{"formula": "Ba1 Ga2 Pb2 Zr1", "sg": "Amm2", "xc": "PBE", "DOS near E_F (about ±0.2 eV) [states/eV per atom]": 0.552}
{"formula": "Ba3 Bi2 La1", "sg": "Immm", "xc": "r²SCAN", "DOS near E_F (about ±0.2 eV) [states/eV per atom]": 0.835}
{"formula": "Ge1 Si1 W1", "sg": "I4mm", "case": "+0.75% (100) biaxial strain", "xc": "vdW-DF2", "DOS near E_F (about ±0.2 eV) [states/eV per atom]": 0.189, "mean magnitude of the group velocity on the Fermi surface [10⁵ m/s]": 4.714}
{"formula": "MnP-type nickel germanide", "case": "+1.5% (001) biaxial strain", "xc": "PBE", "DOS near E_F (about ±0.2 eV) [states/eV per atom]": 0.297, "elastic strain energy [meV/atom]": 4.263, "mean in-plane stress σ_∥ (positive = tensile) [GPa]": 3.268}
{"formula": "Lu3Ru2", "sg": "P63/m", "xc": "RPBE", "remark": "doubtful", "DOS near E_F (about ±0.2 eV) [states/eV per atom]": 0.450}
{"formula": "Al1 Cu1 Ti2", "sg": "Cmmm", "case": "at a pressure of 2 GPa", "xc": "optB88-vdW", "DOS near E_F (about ±0.2 eV) [states/eV per atom]": 1.060, "mean magnitude of the group velocity on the Fermi surface [10⁵ m/s]": 2.995}
{"formula": "Nb1 Ru2 Ti1", "sg": "P4/mmm", "xc": "PBEsol", "DOS near E_F (about ±0.2 eV) [states/eV per atom]": 0.778, "mean magnitude of the group velocity on the Fermi surface [10⁵ m/s]": 3.494}
{"formula": "C15 TaV₂", "sg": "Fd3̄m", "xc": "WC", "DOS near E_F (about ±0.2 eV) [states/eV per atom]": 1.308}
{"formula": "TaNb4N5", "sg": "P-6m2", "case": "+1% biaxial strain in the (0001) plane", "xc": "PBEsol", "DOS near E_F (about ±0.2 eV) [states/eV per atom]": 0.112, "elastic strain energy [meV/atom]": 4.996, "mean in-plane stress σ_∥ (positive = tensile) [GPa]": 7.539}
{"formula": "C3 Ge1 Si4", "sg": "P4̄3m", "case": "+1% strain applied along the [111] axis", "xc": "r²SCAN", "remark": "doubtful", "DOS near E_F (about ±0.2 eV) [states/eV per atom]": 0.083}
{"formula": "PdSi (palladium monosilicide)", "sg": "P2₁3", "xc": "r²SCAN", "DOS near E_F (about ±0.2 eV) [states/eV per atom]": 0.288}
{"formula": "WMo", "sg": "R-3m", "case": "on the lattice of NbMo", "xc": "WC", "DOS near E_F (about ±0.2 eV) [states/eV per atom]": 0.756, "mean magnitude of the group velocity on the Fermi surface [10⁵ m/s]": 7.024}
{"formula": "Co1 I1 Ni1 P1", "sg": "P3m1", "xc": "r²SCAN", "remark": "doubtful", "DOS near E_F (about ±0.2 eV) [states/eV per atom]": 0.565}
{"formula": "Co3 Ta1", "sg": "Pm3̄m", "case": "lattice parameters set to TaRu₃ values", "xc": "LDA", "DOS near E_F (about ±0.2 eV) [states/eV per atom]": 1.089, "mean magnitude of the group velocity on the Fermi surface [10⁵ m/s]": 1.988, "spin polarization near the Fermi level [%]": -73.40, "maximum local spin moment [Bohr magnetons]": 0.756}
{"formula": "Li3 Pd1", "sg": "I4/mmm", "case": "lattice parameters set to Li₃In values", "xc": "PBE", "DOS near E_F (about ±0.2 eV) [states/eV per atom]": 0.317, "mean magnitude of the group velocity on the Fermi surface [10⁵ m/s]": 6.489, "C11 [GPa]": 11.88, "C12 [GPa]": 17.06, "C13 [GPa]": 7.38, "C33 [GPa]": 17.58}
{"formula": "Re1 S4 Ti1", "sg": "P6̄m2", "case": "lattice parameters set to WReS₄ values", "xc": "LDA", "DOS near E_F (about ±0.2 eV) [states/eV per atom]": 0.826, "maximum local spin moment [Bohr magnetons]": 0.000}